Calculated properties

crystal  symmetry  case  functional  result
SnSiGe2O8  Imm2  -  HSE06@PBE  computed bandgap 3.6 eV
B2 SiCo  -  (110) facet, 9.8 Å slab  PBE  net magnetization 0.2 μB/atom
NbSSe  P6_3mc, no. 186  atomically thin sheet, 4 monolayers  LDA  electronic DOS in a window of about ±0.2 eV centered on the Fermi energy 0.902 states/eV per atom
ScGaAl2P4  Pm, no. 6  -  PBEsol  harmonic average of the effective mass of holes over crystal directions 0.762 m₀